Calculated properties

clean W(110) + 14.2 H/nm², recoil ejection of H from the surface, outward normal impulse on an outermost hydrogen atom bound to the surface via 3 tungsten neighbors, recoil energy 3.294 eV, one trajectory in a 0.85 nm² simulation cell at 0 K by r²SCAN molecular dynamics -> instantaneous Ek of H in the surface-normal direction at 2.21 fs 2.71 eV, instantaneous Ek of H in the surface-normal direction at 4.81 fs 1.63 eV, instantaneous Ek of H in the surface-normal direction at 8.37 fs 0.68 eV, instantaneous Ek of H in the surface-normal direction at 13.57 fs 0.32 eV, instantaneous Ek of H in the surface-normal direction at 20.56 fs 0.17 eV
α-gallium nitride, Pt in an interstitial position, charge +3, spin 1/2, about C1 symmetry, nucleus: Pt with 6 N at 2.05 to 2.40 Å and 4 Ga at 2.40 to 2.71 Å, part of the defect and with the most spin by DFT-HSE06 (remark: transition-metal guests' couplings missed their lab check; this charge is never the stable one; much of the isotropic part may be the PAW potential's error; the orbital term is left out, and may be large) -> A_iso(¹⁹⁵Pt) 135 MHz
hafnon (hafnium silicate), complex formed by B replacing Si and P replacing Si, charge -1, spin 1/2, about C1 symmetry, nucleus: O with 1 P at 1.60 Å and 2 Hf at 2.21 to 2.27 Å, 1.6 Å from the atom with the most spin by PBEsol on HSE06 geometries (remark: this charge is never the stable one) -> ¹⁷O isotropic hyperfine coupling constant -21.4 MHz, A_dip(¹⁷O) (A∥ = A_iso + 2A_dip) -4.45 MHz, ¹⁷O CQ -5.51 MHz, Voronoi atomic spin population ρ 0.030 electrons
the product complex of the gas-phase silylation HfF4 + Si2Cl6 → Hf(SiCl3)F3 + SiCl3F, singlet by r²SCAN-D4//ωB97X-D3(BJ) (remark: not checked against measurements) -> H − H(separated reactants) at 298 K 37.8 kJ mol⁻¹
otherwise adsorbate-free Si0.5Ge0.5(001) 2×1 surface, epitaxially strained to Si (−2.0%), reaction Si2H5* → SiH2* + SiH3* (decomposition of an adsorbed fragment; the group's SiH3 moves to a surface Si atom that is two bonds from its site, and its Si atom bonds to a surface Ge atom that is two bonds from its site) at the two atoms of one dimer (Si-Si2H5 and Si-H), lateral cell area of 2.36 nm² by HSE06-D3(BJ)//r²SCAN+rVV10 (remark: r2SCAN+rVV10 missed its lab check on barriers; a lower path may exist; one random arrangement of the alloy; other bonds change too; the product isn't quite the equation's; the reference surface isn't in its lowest form) -> reverse barrier height Eb,rev 0.23 eV
MoF6 on NH-precovered Mo(321) (10.8 NH/nm²), lateral cell area: 1.11 nm² by optB88-vdW//rev-vdW-DF2 (remark: the same calculation in rev-vdW-DF2 missed its lab check on clean surfaces) -> E_ads (negative if bound) -2.76 eV
free-standing ZrO2 slab (parent phase: antipolar orthorhombic Pbca, orientation: (001), cation layers: 6), Miller indices based on a 10.1 × 5.3 × 5.1 Å unit cell, unpassivated, 2 Y_Zr + 1 V_O per 53 Å² cell, Y in the surface cation layer by one-shot HSE06 on r²SCAN+rVV10 orbitals and geometries (remark: the same calculation in r2SCAN+rVV10 missed its lab check; includes a lasting rearrangement of the host; the doped film is only metastable with the dopants in the middle; includes a rearrangement of a face with the dopants in the middle) -> segregation energy of Y dopants from mid-film sites (negative if energetically favourable) -0.438 eV per Y
the aqueous cleavage of the Sn-O bond of Sn(OH)3-OSn(OH)3 (a cluster model of SnO2) by F⁻, 3 further explicit waters, etchant at 1 mol/L, a path on which the metal first binds the new group by ωB97M-V/SMD//B3LYP-D4 (remark: this method missed its lab check; the change with temperature is unreliable; the metal has fewer neighbors than in many solids, so may react far more easily than its film; the metal may hold too few waters; ωB97M-V's barriers on metals are below measured ones; forms with a further bridge, which can be much lower, were left out) -> free energy of activation ΔG_act (80 °C, max. rise from reactants or any prior minimum) 48.7 kJ mol⁻¹, base-10 logarithm of the per-bond Eyring rate in s⁻¹ at 80 °C and an etchant concentration of 1 mol L⁻¹ 5.7
tetragonal germanium dioxide, Os replacing Ge, spin magnetic moments of 3 and 2 μB in charge states +1 and 0, respectively by HISS (remark: the spin is unsure; such values missed their lab check) -> ΔE_rel at q = +1, initial geometry q = 0 0.78 eV, Huang–Rhys factor in charge state +1, starting from the geometry of charge state 0 11, ħω_eff, charge state q = +1, along the +1/0 configuration coordinate 62 meV, ΔE_rel at q = 0, initial geometry q = +1 0.79 eV, Huang–Rhys factor in charge state 0, starting from the geometry of charge state +1 11, ħω_eff, charge state q = 0, along the +1/0 configuration coordinate 62 meV
H/Si(110) (H-capped everywhere but the reacting site), band of the antisymmetric Ge-H stretch of GeH3 bonded to Si (one mode per cell) at the reacting site after the step Ge2H6(g) → GeH3* + GeH3* (at two bonded surface atoms (bare Si and bare Ge)), A_cell = 1.3 nm² by r²SCAN+rVV10 (remark: the product may have lower forms) -> harmonic frequency 2125 cm⁻¹, ν_anh (Morse estimate) 2047 cm⁻¹, harmonic wavenumber after deuteration (H → D) 1515 cm⁻¹
AuAl2 (purple plague) (No. 225), Ta replacing Al by DFT-r2SCAN -> Bader charge on Ta 1.39 e, Ta magnetic moment 0 μ_B, Ω_rel 4.7 Å^3, shortest Ta-Au interatomic distance 2.63 Å, shortest Ta-Al interatomic distance 3.02 Å
germanium-I, complex formed by Al on a lattice site and S on a lattice site, spin magnetic moments of 1 and 0 μB in charge states 0 and -1, respectively by DFT-HSE06 (remark: it has rearranged away from the named sites) -> charge-state transition level (0/-1) referenced to the VBM 0.61 eV, charge-state transition level (0/-1) under the CBM 0.18 eV
regular Si-Si bond with an added Cl atom near the SiO2/Si0.75Ge0.25(001) interface, Si0.75Ge0.25 strained to Si, distance from interface 1 into the Si0.75Ge0.25: 1.6 Å by HISS (remark: one site in one model; the passivant doesn't stay bonded at the defect; the defect moves or rebonds away from this site; its depth differs with its charge; the same calculation in HSE06 missed its lab check) -> defect transition level (+1/0) above EV of Si0.75Ge0.25 0.17 eV, defect transition level (0/-1) above EV of Si0.75Ge0.25 0.78 eV
reaction Si3H8* → SiH3SiH2* + SiH3* on Ni/Si-terminated NiSi(111) precovered with 1.9 (Cp) per nm², lateral cell area: 1.54 nm² by harmonic transition-state theory on RPBE//rev-vdW-DF2 (remark: the reactant is unbound in this method, so this means little) -> log₁₀ of the forward rate constant kf (s⁻¹) at 200 °C 0.8, log₁₀ of the forward rate constant kf (s⁻¹) at 300 °C 2.6, log₁₀ of the forward rate constant kf (s⁻¹) at 400 °C 3.8
wurtzite zinc oxide, complex formed by Ag replacing Zn and Li replacing Zn, charge 0, spin 1, about Cs symmetry, nucleus: O with 2 Zn at 1.98 Å, 1 Li at 2.05 Å and 1 Ag at 2.10 Å, 2.1 Å from the atom with the most spin by DD-PBE0 on HSE06 geometries -> ¹⁷O isotropic hyperfine coupling constant -22.4 MHz, A_dip(¹⁷O) (A∥ = A_iso + 2A_dip) -36.4 MHz, ¹⁷O CQ -9.42 MHz, Voronoi atomic spin population ρ 0.494 electrons
V_O + H near the interface of o-Hf0.5Zr0.5O2(100) on amorphous SiO2, d = 1.8 Å from interface 1, in the o-Hf0.5Zr0.5O2 region by DFT-r2SCAN (remark: one site in one model; not checked against measurements) -> binding energy (positive if bound) relative to interstitial H 6.2 Å into the orthorhombic Hf0.5Zr0.5O2 (Fermi level at the CBM of orthorhombic Hf0.5Zr0.5O2) 0.78 eV
the gas-phase dissociative electron attachment e⁻ + V(NCO)4 → V(NCO)3 + NCO⁻ by PBE0-D3(BJ)//ωB97X-D3(BJ) (remark: not checked against measurements; a structure keeps a stray imaginary mode) -> thermodynamic threshold (T = 0 K) -0.12 eV
Be/Ti co-doped rocksalt AlN with 8.33% Be and 8.33% Ti on the cation sites, zero external stress, random alloy modelled by one Al40Be4Ti4N48 SQS by HSE06 on r²SCAN+rVV10 geometries (remark: this method missed its lab check) -> computed Eg (counting any defect levels) 2.5 eV
layered hexagonal phase of Al0.75Sc0.25N with silicon on 6.25% of the cation sites and a compensating cation-vacancy concentration of 2.08% of those sites, constrained to stay flat, lattice-matched in plane to wurtzite (0001), biaxially strained by -1%, one SQS supercell (Al32Sc12Si3N48) by DFT-r2SCAN (remark: not checked against measurements) -> lattice constant a 3.184 Å, lattice parameter c 4.580 Å
(001)-oriented anatase TiO2 after surface hydroxylation (4.7 × 10¹⁴ terminal OH groups/cm²), surface O atom (bonded to 2 Ti; 1.4 Å below the adsorbate-free surface's top heavy atom) beside intact adsorbed butanal, areal coverage of 0.78 per square nanometer by r²SCAN+rVV10 (remark: the real surface's full reconstruction is left out; at best metastable, as a reacted form is lower; a bond of the surface opens) -> distance from O to its nearest bonded Ti neighbour 1.71 Å, longest O-Ti bond distance 1.96 Å
α-cristobalite SiO2(101) with 4.9 single silanols per nm², reaction O-Zr(NEtMe)3* + H2 → O-ZrH(NEtMe)2* + HNEtMe (co-reactant's ligand exchange; following O-H* + Zr(NEtMe)4 → O-Zr(NEtMe)3* + HNEtMe; the grafted Zr is bonded to one O and one OH of the surface), 1.63 nm² cell by r²SCAN+rVV10 -> ΔZPE (adsorbed reactants → transition state) 0.08 eV, zero-point energy correction to the transition-state energy relative to the separated reactants 0.12 eV, ZPE(adsorbed pre-reaction complex) − ZPE(separated reactants) 0.05 eV, change in zero-point energy from isolated reactants to isolated products 0.17 eV
aqueous reaction HOCl + H15FOSi10 (SMILES O[Si]1(F)[SiH]2[SiH2][SiH]3[SiH2][SiH]([SiH2]2)[SiH2][SiH]1[SiH2]3) → HCl + H15FO2Si10 (SMILES O[Si]1(F)O[SiH]2[SiH2][SiH]3[SiH2][SiH]([SiH2]2)[SiH2][SiH]1[SiH2]3), un-ionized molecules at 1 M in pure water, without explicit solvation by PBE0-D3(BJ)/SMD//B3LYP-D4 (remark: checked against only a few measurements) -> Gibbs free energy of reaction at 25 °C -408.3 kJ mol⁻¹
amorphous In-Ga mixed oxide with a molar In-to-Ga ratio of 2:1, O atom (bonded to 2 In and 2 Ga; 3.28 Å from the defect) at interstitial H (charge +1; as a hydroxyl; nearest metals In at 2.6 Å, In at 2.6 Å, In at 2.8 Å, Ga at 2.8 Å and Ga at 3.0 Å) by DFT-r2SCAN (remark: such values missed their lab check; a learned potential made the glass) -> electric quadrupole coupling constant C_Q of the O-17 nucleus 1.58 MHz, quadrupole asymmetry parameter η 0.06
m-hafnium oxide, complex formed by Si replacing Hf and Si replacing Hf, spin magnetic moments of 1 and 0 μB in charge states -1 and -2, respectively by HISS (remark: one charge is never the lowest (negative U); such values missed their lab check) -> vertical defect-to-conduction-band transition energy, initial charge -2 2.47 eV